Calculations on Cs3LiF4 in R-3c with the Bethe-Salpeter equation for an X-ray absorption spectrum (on r2SCAN's bands) yield a cross-section at the first peak of the Li K edge by the Bethe-Salpeter equation of 5.50 Mb.